We ran r2SCAN meta-GGA on Y3As2P [Fddd] and found that its formation energy is -1.83 eV per atom.

We ran r2SCAN meta-GGA on Ra2MoO3F4 [Cc] and found that its formation energy is -3.32 eV per atom.

We ran r2SCAN meta-GGA on FrTaN2 [I-42d] and found that its formation energy is -1.08 eV per atom.

When SrRh2Si2 [Fddd] is calculated with r2SCAN meta-GGA, the formation energy is -0.95 eV per atom.

We ran r2SCAN+rVV10 on C30H16CuN6O2 [P-1] and found that its formation energy is 0.06 eV per atom.

We ran r2SCAN+rVV10 on Sr2GeSe4 [P2_1/m] and found that its formation energy is -1.50 eV per atom.

We ran r2SCAN+rVV10 on CsRbRu2S4 [Cm] and found that its formation energy is -0.80 eV per atom.

When Cr2FePt9 [P4/mmm] is calculated with r2SCAN meta-GGA, the formation energy is -0.32 eV per atom.

We ran r2SCAN meta-GGA on Ti2VMo3 [Cmmm] and found that its formation energy is -0.04 eV per atom.

When C6H4O2NCl (nitrochlorobenzene) [P-1] is calculated with r2SCAN+rVV10, the formation energy is -0.31 eV per atom.

We ran r2SCAN+rVV10 on ZnIBr2 [P1] and found that its formation energy is -0.72 eV per atom.

We ran r2SCAN meta-GGA on β-K3AlF6 [I4/m] and found that its formation energy is -3.44 eV per atom. Experimentally, K3AlF6 (I41/a) has a formation enthalpy of -795 kcal/mol (298 K).

We ran r2SCAN meta-GGA on Ca3Pd4Si2 [C2/m] and found that its formation energy is -0.76 eV per atom.

We ran r2SCAN meta-GGA on LaMg2GaGe [I4mm] and found that its formation energy is -0.57 eV per atom.

When ZrV5P3 [P2_1/m] is calculated with r2SCAN meta-GGA, the formation energy is -0.99 eV per atom.

When Rh5Al6 [Immm] is calculated with r2SCAN meta-GGA, the formation energy is -1.06 eV per atom.

We ran r2SCAN meta-GGA on MnRh8Pt2 [C2/m] and found that its formation energy is -0.10 eV per atom.

We ran r2SCAN+rVV10 on C13H9F2NO [P-1] and found that its formation energy is -0.26 eV per atom.

We ran r2SCAN+rVV10 on LiTl(IO3)4 [P-1] and found that its formation energy is -0.61 eV per atom.

When HfTa2Se6 [C2/m] is calculated with r2SCAN+rVV10, the formation energy is -1.10 eV per atom.

When CrFe2Ni2 [P-1] is calculated with r2SCAN meta-GGA, the formation energy is 0.06 eV per atom.

When NpFe2Ge2 [C2/m] is calculated with r2SCAN meta-GGA, the formation energy is -0.34 eV per atom.

We ran r2SCAN meta-GGA on Ba2Pd4GeSb3 [P-4m2] and found that its formation energy is -0.82 eV per atom.

We ran r2SCAN meta-GGA on Sr2Ag3Ga2 [Cmcm] and found that its formation energy is -0.32 eV per atom.

We ran r2SCAN+U on KFePaO5 [C2/c] and found that its formation energy is -2.54 eV per atom.

When La2Te [Cmcm] is calculated with r2SCAN+rVV10, the formation energy is -1.20 eV per atom.

We ran r2SCAN meta-GGA on Sc2NiSi2 [P4/mbm] and found that its formation energy is -0.82 eV per atom.

When NH4BC4N4 [I41/a] is calculated with r2SCAN+rVV10, the formation energy is 0.01 eV per atom.

We ran r2SCAN meta-GGA on Hf4Ni2AsP [Pm] and found that its formation energy is -0.95 eV per atom.

When WC-type CrC [P-6m2] is calculated with r2SCAN meta-GGA, the formation energy is 0.09 eV per atom.

We ran r2SCAN+rVV10 on K3SmDy2S6 [C2/m] and found that its formation energy is -2.19 eV per atom.

We ran r2SCAN+U on MnOF [R-3m] and found that its formation energy is -2.16 eV per atom.